Simulation summary

Calculations on Hdmap adsorbed on Ni/Si-terminated NiSi(010) (axes b < a < c) (Hdmap: 1-dimethylamino-2-propanol) with detailed balance with unit sticking on r2SCAN+rVV10//rev-vdW-DF2 (remark: the same calculation in rev-vdW-DF2 missed its lab check on binding energies) yield a base-10 logarithm of the desorption rate constant in s⁻¹ at 200 °C of 1.6, a base-10 logarithm of the desorption rate constant in s⁻¹ at 300 °C of 4.5 and a base-10 logarithm of the desorption rate constant in s⁻¹ at 400 °C of 6.6.
With RPBE//rev-vdW-DF2, we obtain for the elementary reaction SiCl* → Cl* + Si* on the Si-terminated (011) surface of PtSi in the b < a < c axis setting (remark: not checked against measurements) a surface reaction energy ΔE, each adsorbate in its own cell of -0.34 eV.
Calculations on scission of SiH₂F₂* into SiHF₂* and H* on the (100) face of the δ phase of Ni₂Si terminated by Ni (axes b < a < c) with harmonic transition-state theory on RPBE//rev-vdW-DF2 (remark: it probably has a faster way to split) yield a log10 k_fwd (s⁻¹) at 200 °C of 13.0, a log10 k_fwd (s⁻¹) at 300 °C of 13.1, a log10 k_fwd (s⁻¹) at 400 °C of 13.1, a log10 of the backward rate constant in site⁻¹ s⁻¹ at 300 °C and unit coverages of 12.6 and a log10 of the probability of reaction per surface impingement from the gas at 300 °C of 0.0.
Calculations on the gas-phase dissociation YH(OEt)2⁺ → Y(OEt)2 + H⁺ with ωB97M-V//ωB97X-D3(BJ) (remark: not checked against measurements) yield a reaction energy for dissociation at 0 K of 8.19 eV.
Calculations on the reaction aniline → NHPh* + H* (by N-H scission, on the surface's metal atoms) on bare tetragonal W2N(001), of the β-Mo2N type (1.46 nm² cell, gas at 10 Pa) with transition-state theory on optB88-vdW//r2SCAN+rVV10 (remark: r2SCAN+rVV10 missed its lab check on sticking probabilities; its electronic state is in doubt; the slab has a lower form; with estimated vibrations) yield a log10 of the rate constant from the adsorbed state in s⁻¹ at 250 °C of 3.9.
Calculations on an O atom (neighbours Ga at 1.79 Å (which has 4 O), Ga at 1.81 Å (5 O); 2.86 Å from the defect) at an O vacancy holding one H (charge -1; as H on metal; the missing O was bonded to 3 Ga; nearest metals Ga at 1.5 Å, Ga at 1.7 Å, Ga at 2.1 Å, Ga at 3.2 Å and Ga at 3.4 Å) in amorphous gallium zinc oxide with an atomic Ga:Zn ratio of 5:1 with DFT (r2SCAN) (remark: such values missed their lab check; a learned potential made the glass; metals trap two of the electrons, and in HSE06 such forms are almost never as stable as charge +1) yield a ¹⁷O quadrupolar coupling constant C_Q of 5.82 MHz and a quadrupolar asymmetry of 0.65.
With DFT (r2SCAN), we obtain for B diffusing interstitially in diamond cubic Si (path: the lowest for long-range travel, charge -1) (remark: this method missed its lab check) a lowest principal component of the activation elastic dipole tensor, transition state minus the orientation average of the ground state (positive if the crystal expands) of -5.8 eV, a ΔP2 (ΔP1 ≤ ΔP2 ≤ ΔP3), principal values of the saddle-point elastic dipole minus the orientation-averaged ground-state dipole, positive = expansive of 5.3 eV and a ΔP_max, largest principal elastic dipole of the transition state after subtracting the orientation-averaged ground-state dipole (positive for dilatation of the crystal) of 10.5 eV.
With scalar-relativistic LDA, we obtain for the isolated neutral Br–Hg diatomic system (lowest electronic state found, relative to the separate atoms) (remark: not checked against measurements) a potential energy of interaction with the atoms 2.4 Å apart of -1.354 eV.